| crystal | theory | nearest-neighbor Cu distance at the saddle point of the minimum-barrier hop [Å] | height above the topmost atom of the clean surface at the saddle point of the lowest-barrier hop [Å] | net Bader charge at the saddle point of the lowest-energy hopping path [e] | magnitude of the adatom's Hirshfeld magnetic moment (spin only) at the easiest hop's transition state [Bohr magnetons] |
|---|---|---|---|---|---|
| a single Ag adatom on Cu(111) under 1.5% of biaxial tension | r2SCAN+rVV10 | 2.48 | 2.03 | 0.01 | 0.00 |